[r²SCAN+rVV10] amorphous phase of Al2O3, reaction Al-O + NH3 → Al-NH2 + H-O of one molecule with one Al-O bond, single representative site, initially r(Al–O) = 1.82 Å, 5 O on the attacked Al, 3 Al on the leaving O, angles to the bond 118°/132°, final state (FS) (remark: a learned potential made the glass; other bonds change too; the attacked bond doesn't fully break): q_Bader(attacked Al) = 2.50 e, Bader charge of the leaving oxygen = -1.52 e, partial charge (Bader) on the molecule's N = -1.61 e, net atomic charge of the transferred H from Bader analysis = 0.64 e